Calculated properties

yttrium gallium nitride (Y₃GaN) (Pm3̄m, #221) was studied in vdW-DF2, where its atomic volume equals 23 A^3/atom.

SrHSI (P63mc) (on the lattice of SrHSBr) was studied in HSE06 hybrid DFT, where its minimum optical phonon frequency ω_min at the Γ point (imaginary modes negative) equals 24.07 cm^-1.

sodium aluminum selenide (NaAlSe₂) (R3̄m, #166) was studied in SCAN, where its formation energy per atom equals -1.2 eV per atom.

Within r2SCAN meta-GGA, magnesium cadmium zinc oxide (MgCdZn₂O₄) (Cmmm, #65) is found to have an atomic volume of 10 A^3/atom.

zirconium tin oxide (ZrSnO₄) (I4̄m2, #119) (+0.8% (001) biaxial strain) was studied in B3PW91, where its calculated E_g equals 5.1 eV.

Within HSE06 hybrid DFT, the V-Ni-Ag compound VNi₂Ag (P4/mmm, #123) is found to have a density of states N(E) averaged over approximately E_F ± 0.2 eV of 0.575 states/eV per atom.

Cl1 I5 In2 Pb1 (P1, #1) was studied in DFT (PBEsol), where its polycrystalline longitudinal sound velocity equals 1.706 km s⁻¹, its transverse acoustic velocity v_T in polycrystalline form equals 0.818 km s⁻¹ and its Debye temperature (elastic) equals 80.92 K.

Cs2Y2S3Te (P3m1) (-4.5% biaxial strain in the (0001) plane, other dimensions held) was studied in HSE06 hybrid DFT, where its calculated E_g equals 1.1 eV.

Within HSE06 hybrid DFT, Mo2SiGe (Cmmm) (remark: doubtful: it includes the strain energy of another functional's geometry) is found to have a formation energy per atom of 0.1 eV per atom.

Within optB88-vdW, strontium barium oxide (SrBaO₂) (I4₁/amd, #141) is found to have an atomic volume of 19 A^3/atom.

calcium palladium nickel phosphide (CaPdNiP₂) (I4̄m2, #119) was studied in HSE06 hybrid DFT, where its C33 equals 236.7 GPa, its C44 equals 68.43 GPa, its Poisson's ratio from the Hill-averaged bulk and shear moduli equals 0.293, its polycrystalline longitudinal sound velocity equals 6.015 km s⁻¹, its transverse acoustic velocity v_T in polycrystalline form equals 3.255 km s⁻¹ and its Debye temperature (elastic) equals 434.9 K.

Br1 Cl4 I1 Rb2 Th1 (Cm, #8) (at the lattice parameters of Cs₂ThCl₄IBr) was studied in DD-PBE0, where its calculated E_g equals 7.2 eV.

Within HSE06 hybrid DFT, the Ta-Mo compound Ta₅Mo₂ (I4/mmm, #139) is found to have a formation energy per atom of -0.1 eV per atom.

Within LDA (VWN), the Ni-Cu-Sn compound NiCuSn (I4/mmm, #139) is found to have a calculated E_g of 0.0 eV.

Ga2AlAs3 (P3m1) was studied in DFT (PBEsol), where its atomic volume equals 23 A^3/atom.

Within HSE06 hybrid DFT, indium gallium aluminum arsenide (InGa₃Al₄As₈) (R3m, #160) is found to have an electron band mass of 0.09 m₀.

Within DFT-LDA, S1 Se2 Te1 V2 (P3m1, #156) is found to have a density of states N(E) averaged over approximately E_F ± 0.2 eV of 0.836 states/eV per atom and a largest single-site spin moment (m_max) of 0.000 μB.

the Au-Ag-Pd compound Au₆AgPd (Cmmm, #65) was studied in DFT (PBEsol), where its Debye temperature (elastic) equals 183.3 K.

Within r2SCAN+SOC, MgYZn2Pb (I-4m2) is found to have an atomic volume of 21 A^3/atom.

Ag2 Cd1 Se4 Si1 (I4̄2m, #121) was studied in rSCAN, where its calculated lowest direct bandgap equals 0.815 eV.

Within HSE06 hybrid DFT, 4H-SiC (+1.6% [112̄0] uniaxial strain) is found to have a calculated lowest direct bandgap of 4.404 eV. Experiment gives unstrained SiC (3C, F-43m) a smallest direct gap of 6.0 eV (298 K).

Within r2SCAN+rVV10, tungsten chromium oxide (WCr₂O₈) (P3̄m1, #164) (remark: doubtful) is found to have a formation energy per atom of -1.9 eV per atom.

Within PET-MAD-S 1.6 (machine-learned potential), Pt2Cu2AsPS4 (Cm) is found to have a transverse acoustic velocity v_T in polycrystalline form of 2.349 km s⁻¹ and a Debye temperature (elastic) of 304.4 K.

Within DFT (PBEsol), Ag2 As1 K2 P1 Rb2 (Pm, #6) is found to have an electron band mass of 0.36 m₀.